Mg2TiRh4In in P4/mmm by DFT-r2SCAN => interband ε_2 averaged over 800–2500 nm 31
NiSnAs in Pmn2_1 by DFT-r2SCAN => interband ε_2 averaged over 800–2500 nm 27
Sc6Ga2ON in Fm-3m by DFT-r2SCAN => interband ε_2 averaged over 800–2500 nm 8.5
SrPt4B4 in I4/m by DFT-r2SCAN => interband ε_2 averaged over 800–2500 nm 34
V2Mn in I4/mmm by DFT-r2SCAN => interband ε_2 averaged over 800–2500 nm 37
Ti2ZnSn in I4/mmm by DFT-r2SCAN => interband ε_2 averaged over 800–2500 nm 24
ZrPd2Au in I4/mmm by DFT-r2SCAN => interband ε_2 averaged over 800–2500 nm 7.9
NbPtGa2 in P4/mmm by DFT-r2SCAN => interband ε_2 averaged over 800–2500 nm 22
V12WSi3 in Pmmm by DFT-r2SCAN => interband ε_2 averaged over 800–2500 nm 69
PdAg6Au5 in Immm by DFT-r2SCAN => interband ε_2 averaged over 800–2500 nm 25
Sc5CoIn4 in P4/mmm by DFT-r2SCAN => interband ε_2 averaged over 800–2500 nm 26
Sn6As2TeS3 in C2/m by r²SCAN+rVV10 => interband ε_2 averaged over 800–2500 nm 24
Hf4ZnPN2 in P-6m2 by DFT-r2SCAN => interband ε_2 averaged over 800–2500 nm 37
Y6Ge2As3Te in C2/m by r²SCAN+rVV10 => interband ε_2 averaged over 800–2500 nm 15
ScMgHfFe in P4mm by DFT-r2SCAN => interband ε_2 averaged over 800–2500 nm 35
Pt3CuB in R-3m by DFT-r2SCAN => interband ε_2 averaged over 800–2500 nm 39
TiIr4Zn2Ge in P4/mmm by DFT-r2SCAN => interband ε_2 averaged over 800–2500 nm 23
Mg3PtGa3Si2 in P-62m by DFT-r2SCAN => interband ε_2 averaged over 800–2500 nm 20
Hf2RuPt5 in Pbam by DFT-r2SCAN => interband ε_2 averaged over 800–2500 nm 26
W5Sb4 in I4/m by DFT-r2SCAN => interband ε_2 averaged over 800–2500 nm 33
Pd2Ge in Pnma by DFT-r2SCAN => interband ε_2 averaged over 800–2500 nm 26
LaScZn10 in Pmmm by DFT-r2SCAN => interband ε_2 averaged over 800–2500 nm 33
Mn4AuGaC2 in P-6m2 by DFT-r2SCAN => interband ε_2 averaged over 800–2500 nm 49
Ni2Zn3In in P6/mmm by DFT-r2SCAN => interband ε_2 averaged over 800–2500 nm 15
CeIn2 in Imma by DFT-r2SCAN => interband ε_2 averaged over 800–2500 nm 34
La3Ir2Pd2Ge4 in Immm by DFT-r2SCAN => interband ε_2 averaged over 800–2500 nm 26
LaScGa4 in P6/mmm by DFT-r2SCAN => interband ε_2 averaged over 800–2500 nm 35
MnP-type RhSb by DFT-r2SCAN => interband ε_2 averaged over 800–2500 nm 21
MoRh5Ga4 in P4/mmm by DFT-r2SCAN => interband ε_2 averaged over 800–2500 nm 34
TiPt2Cu in Pmmn by DFT-r2SCAN => interband ε_2 averaged over 800–2500 nm 30
Ti2MoZn in P4/mmm by DFT-r2SCAN => interband ε_2 averaged over 800–2500 nm 28
Cu6SnGe in Pmm2 by DFT-r2SCAN => interband ε_2 averaged over 800–2500 nm 24